Within HSE, a platinum–oxygen defect pair (Pt_{Si}–O_{i}) in c-silicon (charge -1, spin 1/2, about Cs symmetry, nucleus: Si with 4 Si at 2.32 to 2.37 Å, 3.86 Å from the atom with the most spin, mean of 2 alike) (remark: sensitive to the k-mesh; the isotropic part lacks core polarization) is found to have a ²⁹Si Fermi contact term of -25.2 MHz and a b(²⁹Si) (A∥ = a + 2b) of -3.01 MHz.